We ran DFT (PBE) on baddeleyite (zirconium oxide) ((010) plane strained biaxially by -1.5%) and found that its maximum distance from O to its first-shell neighbors is 2.275 Å and its relative change in the (010) interplanar spacing is 1.218 %.